We ran HSE06 (relaxed in HSE06) on an interstitial O2 molecule in amorphous In-Ga-Zn oxide (In:Ga:Zn = 1:1:4) (remark: a learned potential made the glass; not checked against measurements, and a related check on crystals missed) and found that its standard deviation over sites beside voids of the effective correlation energy U is 0.29 eV.
When an interstitial O2 molecule in amorphous In-Ga-Zn oxide (In:Ga:Zn = 3:2:1) is calculated with DD-PBE0 (remark: a learned potential made the glass; not checked against measurements, and a related check on crystals missed), the standard deviation over sites beside voids of the effective correlation energy U is 0.45 eV.
We ran HSE06 (relaxed in HSE06) on interstitial O2 in a-InGaZnO with In:Ga:Zn = 2:1:1 (remark: a learned potential made the glass; not checked against measurements, and a related check on crystals missed) and found that its standard deviation over sites beside voids of the effective correlation energy U is 0.43 eV.
When an interstitial O2 molecule in amorphous InGaZnO4 (cooled at 270 K/ps) is calculated with DD-PBE0 (remark: a learned potential made the glass; not checked against measurements, and a related check on crystals missed), the standard deviation over sites beside voids of the effective correlation energy U is 0.40 eV.